First-principles data

Compound	Symmetry	Theory	Result
Cs2LiInCl6	R-3m	r2SCAN+rVV10	electron effective mass 0.97 mₑ
Cl6MgZr	P-31c, No. 163	r2SCAN+rVV10	ab-plane effective electron mass 8.2 mₑ; electron effective mass me* along the c direction 21 mₑ
FeGeMg2Rh4	P4/mmm, No. 123	r2SCAN	E_f -0.54 eV atom⁻¹
GaAl3N4	Cm	r2SCAN	hole effective mass at 2° from the normal to the bc plane 0.59 mₑ; hole effective mass along the b axis 2.8 mₑ; m* of holes at 2° from the c-axis 3.1 mₑ
Ba3Ag4Al4	I-43m	r2SCAN	Vzz(Al) -0.27 ×10²¹ V/m²; asymmetry parameter η of the Al EFG tensor 0.00; magnitude of the Al quadrupole coupling constant 0.963 MHz; highest nuclear quadrupole resonance frequency of aluminum 0.289 MHz
C14H12Br2O6Zn	C2/c, No. 15	r2SCAN+rVV10	average volume of zinc atoms by Bader partitioning 10.2 Å³; average volume of hydrogen atoms by Bader partitioning 4.7 Å³; average volume of carbon atoms by Bader partitioning 10.3 Å³; average volume of oxygen atoms by Bader partitioning 15.5 Å³; average volume of bromine atoms by Bader partitioning 36.0 Å³
C22H16Cl4CuS18	P-1	r2SCAN+rVV10	E_f 0.04 eV atom⁻¹
ordered Mg1.5Zn1.5Al4	Immm, No. 71	r2SCAN	electronic DOS at the Fermi energy 0.31 per eV per atom
C17H17N3OS	P-1, No. 2	r2SCAN+rVV10 shifted to the HSE06 gap	refractive index for 589 nm light polarised at an angle of 45° to the b-axis 1.66; RI at 589 nm (vibration direction 39° from a) 1.98; refractive index at 589 nm at 52° to the c axis 2.45
C4H12Co2N2O8P2	P-1, No. 2	r2SCAN+U+rVV10	electron effective mass 28.00 mₑ
NiTi3Sn2(PO4)6	R3	r2SCAN+U	electron effective mass mn* (density of states) 27 mₑ; CB effective density of states at 300 K 3.6e+21 cm^-3; energy difference from the first conduction band to the next with the same spin 0.00 eV; absolute energy difference between the majority- and minority-spin conduction band edges 0.00 eV; valence-band hole effective mass 20 mₑ; mdh* 15 mₑ
Be2Br8RbY	R-3, No. 148	r2SCAN + spin-orbit coupling	valence-band spin splitting Δv 0.00 meV; valence-band spin-splitting coefficient α 0.00 eV Å; conduction-band spin splitting 0.00 meV; spin-splitting coefficient α for conduction electrons 0.00 eV Å